Calculated properties

r²SCAN+rVV10 run on BaNbO₃ (111) deposited on CaSnF₆ (112̄0), lattice match 2 finished: shortest distance across the interface = 1.99 Å, interface dipole potential step ΔV = 0.0547 eV
r²SCAN+rVV10 run on CoGa (111) deposited on rhombohedral Al₂O₃ (0001) finished: shortest distance across the interface = 2.03 Å, interface dipole potential step ΔV = 0.384 eV
r²SCAN+rVV10 run on Im-3m Fe(110) on F-43m BeS(110) finished: shortest distance across the interface = 2.32 Å, interface dipole potential step ΔV = 0.608 eV
r²SCAN+rVV10 run on FeRh (110) deposited on cubic CuI (110) finished: shortest distance across the interface = 2.42 Å, interface dipole potential step ΔV = 0.751 eV
r²SCAN+rVV10 run on P41212 Ti5Si4(101) on Fm-3m Rb2O(110), fit 2 finished: shortest distance across the interface = 1.70 Å, interface dipole potential step ΔV = 3.40 eV
r²SCAN+rVV10 run on LaNi₂ (110) deposited on Sr₂SnS₄ (100) finished: shortest distance across the interface = 2.16 Å, interface dipole potential step ΔV = -0.00959 eV
r²SCAN+rVV10 run on Co₂MnSi (110) deposited on B₆As (011̄2) finished: shortest distance across the interface = 2.03 Å, interface dipole potential step ΔV = 0.229 eV
r²SCAN+rVV10 run on P63/mmc Ti(0001) on R-3m Sb2Te3(0001) finished: shortest distance across the interface = 2.58 Å, interface dipole potential step ΔV = 0.352 eV
r²SCAN+rVV10 run on Fe₄N (110) deposited on CdZnTe₂ (100) [zincblende (110)] finished: shortest distance across the interface = 2.59 Å, interface dipole potential step ΔV = -0.413 eV
r²SCAN+rVV10 run on Mo₂N (001) deposited on hexagonal BN (0001) finished: shortest distance across the interface = 2.37 Å, interface dipole potential step ΔV = 0.848 eV
r²SCAN+rVV10 run on FeCo (110) deposited on SrHCl (001) finished: shortest distance across the interface = 2.46 Å, interface dipole potential step ΔV = 1.06 eV
r²SCAN+rVV10 run on Fe (110) deposited on MgF₂ (100) finished: shortest distance across the interface = 2.11 Å, interface dipole potential step ΔV = 0.241 eV
r²SCAN+rVV10 run on PtCoO₂ (0001) deposited on MgO₂H₂ (0001), lattice match 2 finished: shortest distance across the interface = 1.84 Å, interface dipole potential step ΔV = 3.38 eV
r²SCAN+rVV10 run on CoGa₃ (100) deposited on ZnTe (110), lattice match 2 finished: shortest distance across the interface = 2.51 Å, interface dipole potential step ΔV = -0.360 eV
r²SCAN+rVV10 run on Hf₃Te₂ (001) deposited on rhombohedral Al₂O₃ (112̄3) finished: shortest distance across the interface = 2.76 Å, interface dipole potential step ΔV = -0.960 eV
r²SCAN+rVV10 run on P6/mmm NdGa2(10-12) on Pm-3m SrZrO3(100) finished: shortest distance across the interface = 2.50 Å, interface dipole potential step ΔV = 0.684 eV